Simulation summary

Crystal & Symmetry & System & Method & Remark & Ionization energy [eV] \\
\hline
MoS$_2$ & - & 2D sheet & DFT-PBEsol & - & 5.97 \\
HAlO$_2$ & - & neutral v$_\text{O}$ (3-fold site) in a sheet, 32-atom cell & WC & doubtful & 6.17 \\
alpha-Ga$_2$O$_3$ & - & (0001) slab, 4.5 Å film & PBE+D3(BJ) & - & 6.25 \\
rhombohedral GaAlN$_2$ & R3m & (11$\bar{2}$0) slab, 4.7 Å film & DFT-PBEsol & - & 5.41 \\